Task: estimate the r2SCAN result for Sc₆Ir₅Ge (Immm, #71).
Answer: CIELAB lightness 75, CIELAB a* (+ red, − green) 8, b* 19 and CIE 1976 a,b chroma 20

Q: What does r2SCAN give for ScPt₅Al (P4/mmm, #123)?
A: The CIELAB lightness is 80, the CIELAB a* (+ red, − green) is 0.00, the b* is -7 and the CIE 1976 a,b chroma is 7.

Q: What does r2SCAN give for YScZn₂ (P4/mmm, #123)?
A: The CIELAB lightness is 76, the CIELAB a* (+ red, − green) is 1, the b* is -1 and the CIE 1976 a,b chroma is 1.

Task: estimate the r2SCAN result for Mg₅Ag₄Sn (P4/mmm, #123).
Answer: CIELAB lightness 93, CIELAB a* (+ red, − green) -1, b* 2 and CIE 1976 a,b chroma 3

Task: estimate the r2SCAN result for CaPt₄Ga₂Al (R3̄m, #166).
Answer: CIELAB lightness 84, CIELAB a* (+ red, − green) -2, b* 8 and CIE 1976 a,b chroma 8

Task: estimate the r2SCAN result for LaCuIn₄ (Cmcm, #63).
Answer: CIELAB lightness 84, CIELAB a* (+ red, − green) 2, b* 2 and CIE 1976 a,b chroma 2

Task: estimate the r2SCAN result for La5AgAu4 (P4/mmm).
Answer: CIELAB lightness 84, CIELAB a* (+ red, − green) -9, b* 15 and CIE 1976 a,b chroma 17

Q: What does r2SCAN give for Ti₂Rh₅Pt (Pbam, #55)?
A: The CIELAB lightness is 84, the CIELAB a* (+ red, − green) is 4, the b* is -5 and the CIE 1976 a,b chroma is 6.

Q: What does r2SCAN give for Nb₃Co₄B₇ (Cmcm, #63)?
A: The CIELAB lightness is 78, the CIELAB a* (+ red, − green) is 1, the b* is 4 and the CIE 1976 a,b chroma is 4.

Task: estimate the r2SCAN result for Ca2PtP (Amm2).
Answer: CIELAB lightness 67, CIELAB a* (+ red, − green) -1, b* 1 and CIE 1976 a,b chroma 1

Task: estimate the r2SCAN result for Ni₂AuSe₄ (P1̄, #2).
Answer: CIELAB lightness 71, CIELAB a* (+ red, − green) 0.00, b* 12 and CIE 1976 a,b chroma 12

Task: estimate the r2SCAN result for TaCuAu4 (P4/mmm).
Answer: CIELAB lightness 83, CIELAB a* (+ red, − green) 3, b* 13 and CIE 1976 a,b chroma 13

Q: What does r2SCAN give for Zr₂Pd₉Au (P4/mmm, #123)?
A: The CIELAB lightness is 84, the CIELAB a* (+ red, − green) is -5, the b* is 3 and the CIE 1976 a,b chroma is 6.

Q: What does r2SCAN give for YbAc₂Mg (Fm3̄m, #225)?
A: The CIELAB lightness is 80, the CIELAB a* (+ red, − green) is -1, the b* is -8 and the CIE 1976 a,b chroma is 8.

Task: estimate the r2SCAN result for Y₂PdAuGa₄ (Amm2, #38).
Answer: CIELAB lightness 78, CIELAB a* (+ red, − green) 0.00, b* 2 and CIE 1976 a,b chroma 2

Q: What does r2SCAN give for Sc4RhAg (F-43m)?
A: The CIELAB lightness is 81, the CIELAB a* (+ red, − green) is -4, the b* is 7 and the CIE 1976 a,b chroma is 8.

Task: estimate the r2SCAN result for Ti₂VB₂ (Immm, #71).
Answer: CIELAB lightness 77, CIELAB a* (+ red, − green) -1, b* 3 and CIE 1976 a,b chroma 3

Task: estimate the r2SCAN result for HgPd₂PtO₆ (Cmmm, #65).
Answer: CIELAB lightness 74, CIELAB a* (+ red, − green) -3, b* 7 and CIE 1976 a,b chroma 7

Q: What does r2SCAN+rVV10 give for BaSrCuGe (R3m, #160)?
A: The CIELAB lightness is 69, the CIELAB a* (+ red, − green) is -1, the b* is 2 and the CIE 1976 a,b chroma is 3.

Task: estimate the r2SCAN result for BaIn₅ (Cmmm, #65).
Answer: CIELAB lightness 90, CIELAB a* (+ red, − green) -1, b* 4 and CIE 1976 a,b chroma 4

Task: estimate the r2SCAN result for Ti4TaIr5 (P4/mmm).
Answer: CIELAB lightness 79, CIELAB a* (+ red, − green) -1, b* -3 and CIE 1976 a,b chroma 3

Task: estimate the r2SCAN result for BaPt₄Ga₆ (P6̄m2, #187).
Answer: CIELAB lightness 84, CIELAB a* (+ red, − green) -1, b* 11 and CIE 1976 a,b chroma 11

Q: What does r2SCAN give for Y₄B₃C₄ (P1̄, #2)?
A: The CIELAB lightness is 63, the CIELAB a* (+ red, − green) is 0.00, the b* is 2 and the CIE 1976 a,b chroma is 2.

Task: estimate the r2SCAN result for Ba₂Mg₆PdGa (R3̄m, #166).
Answer: CIELAB lightness 83, CIELAB a* (+ red, − green) -1, b* 3 and CIE 1976 a,b chroma 3